According to r2SCAN+U, CoPdRh2O6 [Cmmm] has an unscreened intraband plasma energy of 1.70 eV, a minimum unscreened plasma energy over polarizations of 1.26 eV, a first (lowest) plasmon energy of 9.57 eV, an α_s (opaque sample) of 69 %, a daylight transmission at 10 nm thickness of 59 % and a width of the hyperbolic frequency range of 0.00 eV.
According to r2SCAN, Li6PaO6 [R-3m] has an unscreened intraband plasma energy of 1.37 eV, a minimum unscreened plasma energy over polarizations of 1.25 eV, a first (lowest) plasmon energy of 22.87 eV, an α_s (opaque sample) of 87 %, a daylight transmission at 10 nm thickness of 91 % and a width of the hyperbolic frequency range of 0.00 eV.
According to r2SCAN, Ti3Rh2IrGa3 [P-62m] has an unscreened intraband plasma energy of 1.72 eV, a first (lowest) plasmon energy of 14.73 eV, an α_s (opaque sample) of 45 %, a daylight transmission at 10 nm thickness of 13 %, a width of the hyperbolic frequency range of 0.00 eV and an average imaginary part of the interband relative permittivity (800–2500 nm) of 27.
At the r2SCAN level, MnRh2As [Immm] shows an unscreened intraband plasma energy of 4.77 eV, a minimum unscreened plasma energy over polarizations of 3.66 eV, a first (lowest) plasmon energy of 20.02 eV, an α_s (opaque sample) of 46 %, a daylight transmission at 10 nm thickness of 23 % and a width of the hyperbolic frequency range of 0.00 eV.
According to r2SCAN, Sr3Zn3Ga8 [C2/m] has an unscreened intraband plasma energy of 4.49 eV, a minimum unscreened plasma energy over polarizations of 3.63 eV, a first (lowest) plasmon energy of 12.59 eV, a quasi-static Q_LSPR (−ε_1/ε_2) at 633 nm of 0.57, an α_s (opaque sample) of 32 % and a daylight transmission at 10 nm thickness of 21 %.
According to r2SCAN, SrCoGe3 [I4mm] has an unscreened intraband plasma energy of 3.66 eV, a minimum unscreened plasma energy over polarizations of 3.29 eV, a first (lowest) plasmon energy of 15.64 eV, a quasi-static Q_LSPR (−ε_1/ε_2) at 633 nm of 0.02, an α_s (opaque sample) of 41 % and a daylight transmission at 10 nm thickness of 25 %.
According to r2SCAN, Cu2Sb-type MnAlGe has an unscreened intraband plasma energy of 3.63 eV, a first (lowest) plasmon energy of 18.27 eV, an α_s (opaque sample) of 50 %, a daylight transmission at 10 nm thickness of 25 %, a width of the hyperbolic frequency range of 0.00 eV and an average imaginary part of the interband relative permittivity (800–2500 nm) of 21.
According to r2SCAN, YPd5P2 [Immm] has an unscreened intraband plasma energy of 3.39 eV, a minimum unscreened plasma energy over polarizations of 3.03 eV, a first (lowest) plasmon energy of 14.76 eV, a quasi-static Q_LSPR (−ε_1/ε_2) at 633 nm of 0.22, an α_s (opaque sample) of 45 % and a daylight transmission at 10 nm thickness of 36 %.
According to r2SCAN, Ca2PdGa2 [C2/m] has an unscreened intraband plasma energy of 3.28 eV, a minimum unscreened plasma energy over polarizations of 2.06 eV, a first (lowest) plasmon energy of 12.17 eV, a quasi-static Q_LSPR (−ε_1/ε_2) at 633 nm of 0.55, an α_s (opaque sample) of 37 % and a daylight transmission at 10 nm thickness of 33 %.
According to r2SCAN, Cu3Si2 [R-3m] has an unscreened intraband plasma energy of 7.04 eV, a minimum unscreened plasma energy over polarizations of 5.06 eV, a first (lowest) plasmon energy of 18.47 eV, a quasi-static Q_LSPR (−ε_1/ε_2) at 633 nm of 0.57, an α_s (opaque sample) of 25 % and a daylight transmission at 10 nm thickness of 16 %.
According to r2SCAN, YMgSi2 [I41/amd] has an unscreened intraband plasma energy of 3.09 eV, a minimum unscreened plasma energy over polarizations of 1.84 eV, a first (lowest) plasmon energy of 15.25 eV, an α_s (opaque sample) of 43 %, a daylight transmission at 10 nm thickness of 23 % and a width of the hyperbolic frequency range of 0.00 eV.
At the r2SCAN level, YCu2Sn2 [P21/m] shows an unscreened intraband plasma energy of 4.75 eV, a minimum unscreened plasma energy over polarizations of 4.16 eV, a first (lowest) plasmon energy of 13.47 eV, a quasi-static Q_LSPR (−ε_1/ε_2) at 633 nm of 0.03, an α_s (opaque sample) of 40 % and a daylight transmission at 10 nm thickness of 22 %.
At the r2SCAN level, La2GaGe2 [C2/m] shows an unscreened intraband plasma energy of 1.92 eV, a minimum unscreened plasma energy over polarizations of 1.73 eV, a first (lowest) plasmon energy of 13.31 eV, an α_s (opaque sample) of 50 %, a daylight transmission at 10 nm thickness of 23 % and a width of the hyperbolic frequency range of 0.00 eV.
According to r2SCAN, Zr5Nb2 [I4/mmm] has an unscreened intraband plasma energy of 5.19 eV, a minimum unscreened plasma energy over polarizations of 3.63 eV, a first (lowest) plasmon energy of 17.79 eV, a quasi-static Q_LSPR (−ε_1/ε_2) at 633 nm of 0.38, an α_s (opaque sample) of 34 % and a daylight transmission at 10 nm thickness of 27 %.
According to r2SCAN, Sr2CaAl9 [R-3m] has an unscreened intraband plasma energy of 4.10 eV, a minimum unscreened plasma energy over polarizations of 3.86 eV, a first (lowest) plasmon energy of 13.08 eV, a quasi-static Q_LSPR (−ε_1/ε_2) at 633 nm of 0.41, an α_s (opaque sample) of 31 % and a daylight transmission at 10 nm thickness of 17 %.
At the r2SCAN level, Mg3HfPt2 [Pmc21] shows an unscreened intraband plasma energy of 3.86 eV, a minimum unscreened plasma energy over polarizations of 2.84 eV, a first (lowest) plasmon energy of 12.92 eV, a quasi-static Q_LSPR (−ε_1/ε_2) at 633 nm of 0.40, an α_s (opaque sample) of 36 % and a daylight transmission at 10 nm thickness of 27 %.
According to r2SCAN, LaSn4 [Imma] has an unscreened intraband plasma energy of 4.43 eV, a minimum unscreened plasma energy over polarizations of 4.27 eV, a first (lowest) plasmon energy of 13.32 eV, a quasi-static Q_LSPR (−ε_1/ε_2) at 633 nm of 0.74, an α_s (opaque sample) of 26 % and a daylight transmission at 10 nm thickness of 19 %.
According to r2SCAN, Ag5As [Amm2] has an unscreened intraband plasma energy of 5.76 eV, a minimum unscreened plasma energy over polarizations of 5.25 eV, a quasi-static Q_LSPR (−ε_1/ε_2) at 633 nm of 0.82, an α_s (opaque sample) of 29 %, a daylight transmission at 10 nm thickness of 26 % and a width of the hyperbolic frequency range of 0.00 eV.
At the r2SCAN level, Pd2PtSn4 [R-3m] shows an unscreened intraband plasma energy of 6.37 eV, a minimum unscreened plasma energy over polarizations of 4.97 eV, a first (lowest) plasmon energy of 14.05 eV, a quasi-static Q_LSPR (−ε_1/ε_2) at 633 nm of 0.14, an α_s (opaque sample) of 34 % and a daylight transmission at 10 nm thickness of 21 %.
At the r2SCAN level, LaAl4 [I4/mmm] shows an unscreened intraband plasma energy of 5.01 eV, a minimum unscreened plasma energy over polarizations of 4.84 eV, a first (lowest) plasmon energy of 13.49 eV, a quasi-static Q_LSPR (−ε_1/ε_2) at 633 nm of 0.11, an α_s (opaque sample) of 35 % and a daylight transmission at 10 nm thickness of 18 %.
At the r2SCAN level, Y2Ag5Zn12 [R-3m] shows an unscreened intraband plasma energy of 4.51 eV, a minimum unscreened plasma energy over polarizations of 4.30 eV, a first (lowest) plasmon energy of 11.01 eV, a quasi-static Q_LSPR (−ε_1/ε_2) at 633 nm of 0.71, an α_s (opaque sample) of 30 % and a daylight transmission at 10 nm thickness of 31 %.
According to r2SCAN, Zr6Rh5Cu [Immm] has an unscreened intraband plasma energy of 4.63 eV, a minimum unscreened plasma energy over polarizations of 4.28 eV, a first (lowest) plasmon energy of 11.80 eV, a quasi-static Q_LSPR (−ε_1/ε_2) at 633 nm of 0.62, an α_s (opaque sample) of 38 % and a daylight transmission at 10 nm thickness of 45 %.
According to r2SCAN, ScGa2 [Cmmm] has an unscreened intraband plasma energy of 4.87 eV, a minimum unscreened plasma energy over polarizations of 4.36 eV, a first (lowest) plasmon energy of 14.49 eV, a quasi-static Q_LSPR (−ε_1/ε_2) at 633 nm of 0.14, an α_s (opaque sample) of 37 % and a daylight transmission at 10 nm thickness of 18 %.
According to r2SCAN, LaScNi2As2 [P-3m1] has an unscreened intraband plasma energy of 2.57 eV, a first (lowest) plasmon energy of 15.09 eV, an α_s (opaque sample) of 53 %, a daylight transmission at 10 nm thickness of 26 %, a width of the hyperbolic frequency range of 0.00 eV and an average imaginary part of the interband relative permittivity (800–2500 nm) of 20.